Simulation summary

| crystal | space group | method | result |
|---|---|---|---|
| ordered VW₁.₅Mo₁.₅ | Immm, No. 71 | r²SCAN | V 3d electron count per atom (filled states) 3.9; DOS-weighted average of E − E_F over occupied V 3d states -1.57 eV; W 5d electron count per atom (filled states) 4.9; DOS-weighted average of E − E_F over occupied W 5d states -2.80 eV; Mo 4d electron count per atom (filled states) 5.3; DOS-weighted average of E − E_F over occupied Mo 4d states -2.78 eV |
| LaNiPdGe2 | I-4m2 | r²SCAN | La 5d electron count per atom (filled states) 2.1; DOS-weighted average of E − E_F over occupied La 5d states -2.53 eV; La 4f electron count per atom (filled states) 0.2; DOS-weighted average of E − E_F over occupied La 4f states -2.03 eV; Ni 3d electron count per atom (filled states) 8.9; DOS-weighted average of E − E_F over occupied Ni 3d states -1.65 eV |
| Ni₂RuInC | P4/mmm, No. 123 | r²SCAN | Ni 3d electron count per atom (filled states) 8.8; DOS-weighted average of E − E_F over occupied Ni 3d states -2.19 eV; Ru 4d electron count per atom (filled states) 7.2; DOS-weighted average of E − E_F over occupied Ru 4d states -3.07 eV; In 5s electron count per atom (filled states) 1.1; DOS-weighted average of E − E_F over occupied In 5s states -7.23 eV |
| YCoGe₃ | Cmmm, No. 65 | r²SCAN | Ge 4p electron count per atom (filled states) 2.8; DOS-weighted average of E − E_F over occupied Ge 4p states -3.48 eV |